DFT results

According to r²SCAN, a neutral Mg vacancy (next to 2 Au, 5 La, 4 Mg and 1 Pd) in Mg4La2PdAu in Amm2 (32-atom cell) has an average DOS within approximately ±0.4 eV of the Fermi level of 0.601 states/eV per atom. At the EAM (force field) level, Co3Pt2Ni4 in C2/m shows an average volume per atom of 11.5 Å3/atom. At the HSE06 level, rhombohedral La3ScO6 in R-3 shows a ΔEf of -3.64 eV/atom. According to GGA-PBEsol, neutral B at an interstitial site in monoclinic IrAu2Zn5 in C2/m (32-atom simulation cell, with respect to the elemental phases) has a defect formation energy of 1.36 eV. At the r²SCAN level, a neutral vacancy on the Pd sublattice in tetragonal Ca2Pd2Cu4P5 in I4/mmm (26-atom simulation cell, with respect to the elemental phases) shows a defect formation energy of 0.77 eV. At the GGA-PBEsol level, a N-for-O substitution in orthorhombic LaAuOS in Cmme (substitution level 1/8) shows a calculated max. energy gap near EF of 0.798 eV and a calculated ε(lowest unoccupied) − ε(highest occupied) of 0.000 eV. According to MACE-MPA-0 (machine-learned potential), tetragonal Fe5CoPd2Ni2 in P4/mmm has a ΔEf of -0.01 eV/atom. At the MS-B86bl level, a cubic CsKSiH6(1 1 0) slab in F-43m (8.6-Å-thick slab) (remark: doubtful: it includes the strain energy of another functional's geometry) shows a surface energy of 0.11 J/m2. At the evGW@r2SCAN level, orthorhombic CsI2Br in Pnma shows a calculated max. energy gap near EF of 4.657 eV and a calculated ε(lowest unoccupied) − ε(highest occupied) of 4.657 eV. At the GGA-PBEsol level, the (100) surface of MgZr in P4/nmm (9.2 Å film) shows a surface energy of 1.47 J/m2. At the HSE06 level, a neutral vacancy on the Ti sublattice (site 3 of 3) in trigonal Ti5TaAl2C4 in P-3m1 (48-atom simulation cell, with respect to the elemental phases) (remark: doubtful: it includes the strain energy of another functional's geometry) shows a defect formation energy of 8.05 eV. According to MS1, N substituting for O in Na2H4AlO4Cl in P4/nmm (1 in 16) has a net spin magnetic moment per cell of 1 Bohr magnetons and a largest local spin magnetic moment μ_spin of 0.591 Bohr magnetons. According to AM05, a neutral Ge vacancy in TiVGe in I4/mmm (30-atom cell) has an average DOS within approximately ±0.4 eV of the Fermi level of 0.753 states/eV per atom. At the LDA level, Ti2Ge in I4/mcm shows an average DOS within approximately ±0.2 eV of the Fermi level of 0.549 states/eV per atom. At the r²SCAN level, a P-for-O substitution (site 1 of 3) in monoclinic NaPb2O6I in P21/c (substitution level 1/24) shows a net spin magnetic moment per cell of 1 Bohr magnetons and a largest local spin magnetic moment μ_spin of 0.395 Bohr magnetons. At the r²SCAN level, MgBe5NiO8 in Immm shows a ΔEf of -2.16 eV/atom. At the LDA level, hexagonal NbS2 in P-6m2 shows an average volume per atom of 17.7 Å3/atom. According to r²SCAN, an Y-for-Sr substitution (next to 2 Mg and 5 Zn) in orthorhombic Sr4MgZn3 in Pmm2 (substitution level 1/16) has a substitutional energy of 0.32 eV. Experimentally, FePt3 (Pm-3m) has an ordered moment of 3.3 μB (for Fe). According to TM, L12 FePt3 in Pm-3m (remark: not the ground state) has an average DOS within approximately ±0.4 eV of the Fermi level of 0.976 states/eV per atom, a spin polarization ratio near the Fermi energy of -37.03 % and a largest local spin magnetic moment μ_spin of 3.268 Bohr magnetons. At the PET-OMat-S (machine-learned potential) level, a Cl-for-S substitution in tetragonal Nb5S4 in I4/m (substitution level 1/12) shows a substitutional energy of 1.26 eV. According to r²SCAN, monoclinic ScZr2Au6 in C2/m has an a of 5.005 Å, a b of 15.52 Å and a cell length c of 5.012 Å. According to HSE06, a Cd-for-Pt substitution in cubic PtIn2 in Fm-3m (doped with 12.5% cadmium) has an average DOS within approximately ±0.4 eV of the Fermi level of 0.333 states/eV per atom. At the mBEEF level, Ta8Se3S in I4mm (remark: doubtful: it includes the strain energy of another functional's geometry) shows a ΔEf of -0.42 eV/atom. At the r²SCAN level, monoclinic Rb2TeBrCl3I2 in Cm shows a harmonic average of the effective mass of holes over crystal directions of 1.233 mₑ, a shear modulus (VRH average) of 4.76 GPa, an E_VRH of 12.31 GPa, a mixing energy relative to Rb2TeBr4I2 and Rb2TeCl4I2 in the I4/m structure of 1.461 meV atom⁻¹, a Hill-averaged Poisson ratio of 0.293 and a polycrystalline P-wave velocity of 2.100 km s⁻¹. At the optB88-vdW level, a tetragonal Y2Au2Bi(1 0 0) slab in P4/mbm (11.8-Å-thick slab) shows an average DOS within approximately ±0.2 eV of the Fermi level of 0.686 states/eV per atom. According to GGA-PBEsol, an orthorhombic CuMoO4(1 1 0) slab in Cmcm (4.8-Å-thick slab) has a net magnetization of 0.17 Bohr magnetons per atom. According to optPBE-vdW, a Fe-for-Ga substitution (next to 1 In, 1 S and 2 Se) in a sheet of InGa3Se3S (substitution level 1/12) has an ionization potential of 5.37 eV. At the PBEsol+DMFT level, hexagonal V3S4 in P63/m shows a largest long-lived d-shell local moment in the paramagnetic state of 0.406 Bohr magnetons and a largest instantaneous d-shell magnetic moment of 1.868 Bohr magnetons. According to GGA-PBEsol, a hexagonal RbAlPH(11-20) slab in P63mc (4.0-Å-thick slab) has a surface energy of 0.45 J/m2. At the GGA-PBEsol level, a neutral vacancy on the Al sublattice (13-fold site) in rhombohedral Ir3Al4 in R-3m (simulation box of 28 atoms) shows an average DOS within approximately ±0.4 eV of the Fermi level of 0.423 states/eV per atom. At the HSE06 level, tetragonal Cs2PoCl2Br4 in I4/mmm shows an average volume per atom of 38.7 Å3/atom. According to GGA-PBEsol, a neutral H interstitial in HfGeO4 in I41/amd (36-atom cell, from the pure elements) has a defect formation energy of 1.87 eV.